reaction Ir(MeCp)(cod)* → Ir(cyclo[C(CH2)CHCHCHCH])(cod)* + H* on Ir(211) precovered with 7.7 NH per nm², 1.82 nm² cell, cod: 1,5-cyclooctadiene
functional: harmonic transition-state theory on optB88-vdW//rev-vdW-DF2
remark: the same calculation in rev-vdW-DF2 missed its lab check on clean surfaces' barriers; may be too fast, as any rise to the separated fragments isn't counted
log10 of the forward rate constant in s⁻¹ (200 °C): -1.8
log10 of the forward rate constant in s⁻¹ (300 °C): 0.7
log10 of the forward rate constant in s⁻¹ (400 °C): 2.5
log10 of the reaction probability per collision from the gas (300 °C, if the layer doesn't block it): -6.5

hexagonal Hf (#194), cleavage on the (10-11) plane, cut between atomic planes 2.02 Å apart
functional: r2SCAN meta-GGA
remark: r2SCAN probably overstates the clean faces' magnetism
traction (at a rigid opening of 1.4 Å): 15.5 GPa
traction (at a rigid opening of 1.9 Å): 11.5 GPa
traction (at a rigid opening of 2.6 Å): 6.58 GPa
traction (at a rigid opening of 3.6 Å): 2.31 GPa

added Ge atom in a-W4N, relaxed from the largest voids, mean over sites
functional: RPBE on r2SCAN geometries
remark: the same calculation in r2SCAN missed its lab check; a learned potential made the glass; some hops end in hardly any well; other atoms move most in some hops; single hops understate the barrier to diffusion
barrier of the easiest single hop: 1.91 eV
solution energy at the easiest hop's saddle (against bulk Ge): 2.59 eV

C2H4/Si(100)-(2×1)-F (one F bonded to each dimer atom), coverage 0.85 per nm², reacted: 2 of its C on 1 Si, inserted into a surface bond, and in the surface 1 Si-Si bond opened
functional: RPBE-D3//r2SCAN+rVV10
remark: not checked against measurements; other products may be lower
reactive adsorption energy from the gas (negative if exothermic): -1.46 eV

adlayer of vtms on Al/Cu-terminated θ-CuAl2(101), 1.41 nm² cell, vtms: vinyltrimethylsilane, SiC5H12
functional: r2SCAN+rVV10//rev-vdW-DF2
remark: not checked against measurements
mean adsorption energy per adsorbate (negative if bound) (0.7 per nm²): -1.03 eV
mean adsorption energy per adsorbate (negative if bound) (1.4 per nm²): -1.03 eV
mean adsorption energy per adsorbate (negative if bound) (2.1 per nm²): -1.06 eV
mean adsorption energy per adsorbate (negative if bound) (2.8 per nm²): -1.03 eV

polar Pca2_1 HfO2(001) slab between the (110) faces of two molybdenum electrodes shorted together, 8 cation planes thick, bcc Mo strained to fit the film, abrupt single-domain model, polarization counted from cubic fluorite, with 1/2 N added for each outermost cation at its top interface
functional: TASK on r2SCAN+rVV10 geometries
remark: not checked against measurements; such voltages were far off in lab checks, mostly with the wrong sign
built-in voltage (top electron barrier minus bottom, at zero displacement field): -0.22 V

orthorhombic Si2CN4 (#41), Gd_C
functional: G0W0@r2SCAN + r2SCAN relaxation energies
remark: a charge may not be stable; the host's gap may be too narrow; not converged with the cell's size; not checked against measurements; 4f levels left out
transition level above valence band (+2/+1): 2.28 eV
transition level above valence band (+1/0): 2.58 eV

a-In–Ga–Zn–O with cation ratio In:Ga:Zn = 4:1:1, O atom (bonded to 4 In; to 3 In without the defect; 3.91 Å from the defect) at an O vacancy (charge +2; the missing O was bonded to 3 In and 1 Ga; nearest metals Ga at 2.3 Å, In at 2.6 Å, In at 2.6 Å, In at 2.6 Å and Zn at 2.7 Å)
functional: r2SCAN meta-GGA
remark: such values missed their lab check; a learned potential made the glass; the sign means little, as η is near 1
quadrupole coupling C_Q of ¹⁷O: -2.95 MHz
field-gradient asymmetry η: 0.92

low-density a-InGaZnO4 (5.53 g/cm³) with interstitial O, at a site where it rests at charge 0 as a peroxide ion, with O bonded to Ga at 1.86 Å, and O bonded to Zn at 2.12 Å, Zn at 2.14 Å, In at 2.22 Å
functional: DD-PBE0
remark: a learned potential made the glass; not checked against measurements, and a related check on crystals missed; a single hole may be bound too weakly; one site in one model
transition level below conduction band (0/-1): 1.23 eV
transition level above valence band (0/-1): 2.49 eV

gaseous CoBr(CO)3, name: bromotricarbonylcobalt
functional: CCSD(T)//ωB97X-D3(BJ)
remark: not checked against measurements; a ground state's spin is unsure; spin-contaminated
vertical electron affinity: 1.43 eV

added Re atom in a-Ta50Si20N30, relaxed from the largest voids, mean over sites
functional: PBEsol on r2SCAN geometries
remark: the same calculation in r2SCAN missed its lab check; a learned potential made the glass; single hops understate the barrier to diffusion
barrier of the easiest single hop: 1.17 eV

monoclinic HfO2 (#14), Cu_i-In_Hf pair, charge +1, spin 1/2, about C1 symmetry, nucleus: O with 1 Cu at 1.90 Å, 2 Hf at 2.09 to 2.17 Å and 1 In at 2.25 Å, 1.9 Å from the atom with the most spin
functional: PBEsol on HSE06 geometries
isotropic ¹⁷O hyperfine coupling a: -27.6 MHz
axial ¹⁷O hyperfine coupling b (A∥ = a + 2b): -19.2 MHz
quadrupole coupling eQVzz/h of ¹⁷O: -3.54 MHz
net spin on the atom (in its Voronoi cell): 0.115 electrons

hydroxylated (0001) slab of hexagonal La2O3 (OH coverage: 10.0 nm⁻²), surface O atom (bonded to H and 2 La; accepting an H bond from O; 0.2 Å above the adsorbate-free surface's top heavy atom) beside intact adsorbed MeOH, coverage 0.83 per nm²
functional: r2SCAN+rVV10
remark: one of several forms of this termination; the surface is metastable, as it has a lower form; a bond of the surface opens
bond length O-H: 0.96 Å
shortest bond length O-La: 2.55 Å
longest bond length O-La: 2.57 Å
hydrogen-bond length from H to its acceptor (accepted from O): 1.52 Å

quartz (SiO2) (#154), Na_i-C_Si pair, charge 0, spin 1/2, about C1 symmetry, nucleus: C with 3 O at 1.32 to 1.38 Å, part of the defect and with the most spin
functional: HSE06 hybrid DFT
isotropic ¹³C hyperfine coupling a: 468 MHz
axial ¹³C hyperfine coupling b (A∥ = a + 2b): 71.9 MHz
net spin on the atom (in its Voronoi cell): 0.674 electrons
net s spin on the atom (in its PAW sphere): 0.072 electrons
net p spin on the atom (in its PAW sphere): 0.353 electrons

hexagonal GaN (#186), interstitial Ni at the threading edge (a-type) dislocation, Burgers vector 1/3⟨11-20⟩, line along [0001], glide plane (1-100), core structure: 8 ring, one defect per 10.4 Å of line
functional: HSE06 on r2SCAN geometries
remark: not checked against measurements
transition level above the bulk valence band (+1/0, in the bulk): 2.35 eV

Sc at the Σ11 (332)[1-10] symmetric tilt grain boundary in bcc Mo, one solute atom per 0.93 nm²
functional: r2SCAN meta-GGA
remark: not checked against measurements
free-surface segregation energy from a substitutional site in bulk Mo (negative if bound) (solute left where the cleavage finds it): -0.92 eV

amorphous indium zinc oxide with an atomic In:Zn ratio of 5:1, O atom (bonded to 2 In and 1 Zn; to 3 In and 1 Zn without the defect; 1.68 Å from the defect) at interstitial H (charge -1; as a hydroxyl; nearest metals Zn at 2.4 Å, In at 2.6 Å, In at 2.9 Å, In at 3.0 Å and In at 3.0 Å)
functional: LAK on r2SCAN geometries
remark: such values missed their lab check; a learned potential made the glass; the structure isn't a minimum in HSE06; it may ionize in a larger cell; metals trap two of the electrons, and in HSE06 such forms are almost never as stable as charge +1; includes a lasting rearrangement of the glass
quadrupole coupling C_Q of ¹⁷O: -2.61 MHz

interstitial H near the interface of Al2O3 on In-terminated InAs(001), 7.1 Å into the InAs from interface 1, the upper cation-terminated (001) face of InAs against Al2O3, bonded to 1 As at charge +1, bonded to 1 In at charge -1
functional: HSE06 hybrid DFT
remark: one site in one model; its depth differs with its charge
net spin moment (charge state -1): 0.00 μB
length of the H atom's shortest bond, to In (charge state -1): 1.909 Å
intrinsic atomic orbital (IAO) charge of the H atom (charge state -1): -0.24 e

theta-Al2O3, Hf_Al, on the Al site with 6 O neighbours at a mean 1.93 Å, net spin 0 μB at charge +1 and 1 μB at charge 0
functional: DD-r2SCAN
remark: such values missed their lab check
relaxation energy (charge +1, from the geometry of charge 0): 1.71 eV
Huang Rhys factor (charge +1, from the geometry of charge 0): 39
effective phonon energy (charge +1, along the +1/0 configuration coordinate): 38 meV
relaxation energy (charge 0, from the geometry of charge +1): 1.36 eV
Huang Rhys factor (charge 0, from the geometry of charge +1): 31
effective phonon energy (charge 0, along the +1/0 configuration coordinate): 36 meV

monoclinic ZrO2 (#14), Ru_Zr, charge 0, spin 1, about C1 symmetry, nucleus: O with 1 Ru at 2.06 Å and 3 Zr at 2.18 to 2.31 Å, 2.06 Å from the atom with the most spin
functional: PBEsol on HSE06 geometries
isotropic ¹⁷O hyperfine coupling a: -4.16 MHz
axial ¹⁷O hyperfine coupling b (A∥ = a + 2b): 3.55 MHz
quadrupole coupling eQVzz/h of ¹⁷O: -2.55 MHz
net spin on the atom (in its Voronoi cell): 0.086 electrons

β-Si3N4(0001) with 6.0 NH2 and 6.0 NH per nm², band of the rock of NH2 bonded to Si (2 modes per cell) at the reacting site after the step N-H* + SiPh(OMe)3 → N-SiPh(OMe)2* + MeOH, 1.5 nm² cell
functional: r2SCAN+rVV10
remark: not checked against measurements; the product may have lower forms
infrared intensity (per cell, field normal to the surface): 17 km/mol

interstitial O in the subsurface of Co/Si-terminated CoSi(100), the most weakly bound atom of an adsorbed layer of 10.3 O atoms/nm² (8 per cell), with the others left on the surface, most stable site up to 2.15 Å deep
functional: rev-vdW-DF2
largest displacement of a host atom (in the cell, from all its O atoms together): 1.04 Å
strain energy of the host lattice (in the cell, from all its O atoms together): 3.75 eV

reaction Ru(PhEt)(chd)* → Ru(cyclo[C(CH2CH2)CHCHCHCHCH])(chd)* + H* on Ru(10-15) precovered with 5.9 O per nm², 1.69 nm² cell, PhEt: ethylbenzene, chd: 1,3-cyclohexadiene
functional: r2SCAN+rVV10//rev-vdW-DF2
remark: the same calculation in rev-vdW-DF2 missed its lab check on clean surfaces' barriers; a bond is so stretched that an adsorbate may be little more than its pieces; the layer rearranges into a higher form than its reference, and a lower one may exist; the search may have missed a lower arrangement of the layer
activation barrier from the adsorbed reactant: 0.64 eV

4H-SiC (#186), Ti_Si-As_Si pair, 4H polytype, charge 0, spin 1/2, on the hexagonal site of Si and the quasi-cubic site of Si, about Cs symmetry, nucleus: Si with 4 C at 1.84 to 1.91 Å, 3.0 Å from the atom with the most spin
functional: DD-PBE0 on HSE06 geometries
remark: the isotropic part lacks core polarization
isotropic ²⁹Si hyperfine coupling a: -49.0 MHz
axial ²⁹Si hyperfine coupling b (A∥ = a + 2b): -1.38 MHz

a-In–Ga–Zn–O with cation ratio In:Ga:Zn = 1:2:1, O atom (neighbours Ga at 1.87 Å (which has 4 O), Zn at 2.08 Å (4 O), In at 2.18 Å (6 O), In at 2.40 Å (6 O); 2.6 Å from the defect) at an O vacancy (charge +2; the missing O was bonded to 1 In and 2 Ga; nearest metals In at 2.4 Å, Ga at 2.4 Å, Zn at 2.7 Å, Zn at 2.8 Å and Zn at 3.0 Å), 1 eV broadening, energy scale calibrated to ZnO's measured peak
functional: r2SCAN with half a core hole
remark: such values missed their lab check; a learned potential made the glass
onset of the O K-edge absorption (where the cross-section reaches 0.25 Mb): 532.15 eV
centroid of the O K-edge absorption (over 528 to 548 eV): 538.45 eV
peak energy of the O K-edge absorption (1st of 3 peaks): 534.4 eV
peak energy of the O K-edge absorption (2nd of 3 peaks): 537.7 eV
peak energy of the O K-edge absorption (3rd of 3 peaks): 539.6 eV

a-In–Ga–Zn–O with cation ratio In:Ga:Zn = 2:1:3, O atom (bonded to 2 In and 1 Zn; 1.63 Å from the defect) at interstitial H (charge -1; as a hydroxyl; nearest metals Ga at 2.3 Å, In at 2.7 Å, Zn at 2.7 Å, In at 2.9 Å and In at 3.0 Å)
functional: HSE06 on r2SCAN geometries
remark: such values missed their lab check; a learned potential made the glass; the structure isn't a minimum in HSE06; it may ionize in a larger cell; metals trap two of the electrons, and in HSE06 such forms are almost never as stable as charge +1
quadrupole coupling C_Q of ¹⁷O: 3.51 MHz

Cu grain-boundary diffusion in fcc Rh along the Σ5 (310)[001] symmetric tilt boundary
functional: RPBE
remark: the same calculation in r2SCAN missed its lab check
migration barrier of the pair of substitutional Cu and a vacancy on Rh sites (along [001]): 0.79 eV
migration barrier of the pair of substitutional Cu and a vacancy on Rh sites (along [1-30]): 0.84 eV

HfZrO4 (Pc), F on O's site next to interstitial H, on the O site with 1 Hf + 2 Zr neighbours at a mean 2.11 Å, net spin 1 μB at charge +1 and 0 μB at charge 0, in a metastable form at charge +1
functional: DD-r2SCAN
remark: one charge is never the lowest (negative U); the host also self-traps holes; such values missed their lab check
vertical emission energy if radiative (hole capture at charge 0): 0.65 eV
vertical photoionization energy (hole release from charge +1): 4.33 eV

hydrogenated amorphous silicon-carbon alloy (a-SiC:H) with 42 at.% H (model composition Si40C44H60), reaction Si-C + H2S → Si-SH + H-C of one molecule with one Si-C bond, at one 1.9 Å bond picked for a low transition state, with the attacked Si bonded to 4 C, and the leaving C to 4 Si at angles of 84°, 104° and 136° to the bond
functional: transition-state theory on r2SCAN+rVV10
remark: not checked against measurements; the glass is a bond-switching model; rough, as the saddle's unstable mode wasn't resolved; no tunnelling or back reaction
log10 of the prefactor in s⁻¹ (including the zero-point term, 900 °C): 12.3

polar orthorhombic (Pca21) Hf0.5Zr0.5O2 with Sr on 3.12% of the cation sites and compensating vacancies on 1.56% of the O sites, clamped to the polar phase's (001) plane at -1% biaxial strain, in its own lowest orientation, one quasi-random Zr16Hf15SrO63 cell
functional: DFT (PBEsol)
remark: not checked against measurements
theoretical band gap (counting any defect levels): 3.63 eV

solid tungsten formation via WBr5(g) + 5/2 HCOOH(g) → W(s) + 5/2 CO2(g) + 5 HBr(g)
functional: ωB97M(2) with measured sublimation enthalpies
remark: the same calculation in ωB97M-V missed its lab check
reaction enthalpy at 298 K: 0.29 eV

zinc-blende InP (#216), argon hopping between interstitial positions, path: the lowest for long-range travel, charge 0
functional: DFT (PBEsol)
remark: a rival form or path lies close; the same calculation in r2SCAN missed its lab check
migration volume (positive if pressure raises the barrier): 5.3 Å³
slope of the migration barrier with tensile biaxial strain in the (001) plane (minimum over orientations): -39 meV/%
slope of the migration barrier with tensile biaxial strain in the (001) plane (maximum over orientations): -10 meV/%
slope of the migration barrier with tensile strain under uniaxial stress along [110] (minimum over orientations): -51 meV/%
slope of the migration barrier with tensile strain under uniaxial stress along [110] (maximum over orientations): 23 meV/%